DFT results

(111)-oriented L12 Pd3Mn surface, film thickness 4.4 Å by PBEsol (remark: doubtful) -> near-Fermi-level density of states (DOS, window half-width ≈ 0.2 eV) 0.839 states/eV per atom, spin polarization near the Fermi level -6.01 %
(100)-oriented WV8 surface [I4/mmm, No. 139], film thickness 8.9 Å by WC -> near-Fermi-level density of states (DOS, window half-width ≈ 0.2 eV) 1.228 states/eV per atom
(11-20)-oriented NiPdCo2 surface [P-6m2, No. 187], film thickness 3.8 Å by PBEsol -> near-Fermi-level density of states (DOS, window half-width ≈ 0.2 eV) 1.310 states/eV per atom, spin polarization near the Fermi level -71.92 %, largest on-site spin moment 1.994 μ_B
(001)-oriented K2NiF4-type AgCs2F4 surface [I4/mmm, No. 139], film thickness 14.4 Å by optPBE-vdW -> near-Fermi-level density of states (DOS, window half-width ≈ 0.2 eV) 0.464 states/eV per atom
(100)-oriented Co3FeSc4 surface [I4/mmm, No. 139], film thickness 4.3 Å by PBEsol -> near-Fermi-level density of states (DOS, window half-width ≈ 0.2 eV) 1.179 states/eV per atom, spin polarization near the Fermi level -35.41 %, largest on-site spin moment 1.912 μ_B
(11-20)-oriented La3N2S surface [P-3m1, No. 164], film thickness 5.7 Å by HSE06 -> near-Fermi-level density of states (DOS, window half-width ≈ 0.2 eV) 0.447 states/eV per atom
(100)-oriented Al2ZnPtY surface [I4mm, No. 107], film thickness 10.2 Å by HSE06 -> near-Fermi-level density of states (DOS, window half-width ≈ 0.2 eV) 0.516 states/eV per atom
InLaSr, (10-10) film, thickness ~10 Å, Nd replacing the outermost La atoms by PBEsol (remark: doubtful) -> near-Fermi-level density of states (DOS, window half-width ≈ 0.2 eV) 2.083 states/eV per atom, spin polarization near the Fermi level 48.13 %, largest on-site spin moment 3.740 μ_B
(100)-oriented NiCoScGe2 surface [I-4m2, No. 119], film thickness 3.8 Å by HSEsol -> near-Fermi-level density of states (DOS, window half-width ≈ 0.2 eV) 0.220 states/eV per atom, spin polarization near the Fermi level 67.71 %
Rh8Ru, (100) film, approx. thickness: 8 Å, orientation: {110} (parent cubic basis), substitution: Co for outermost Rh by HSEsol (remark: doubtful) -> near-Fermi-level density of states (DOS, window half-width ≈ 0.2 eV) 0.495 states/eV per atom
(101)-oriented Ag4PdCa5 surface [P4/mmm, No. 123], film thickness 14.1 Å by HSE06 -> near-Fermi-level density of states (DOS, window half-width ≈ 0.2 eV) 0.449 states/eV per atom
(10-10)-oriented AuPtRh2Mg4 surface [R-3m, No. 166], film thickness 5.1 Å by HSE06 -> near-Fermi-level density of states (DOS, window half-width ≈ 0.2 eV) 0.358 states/eV per atom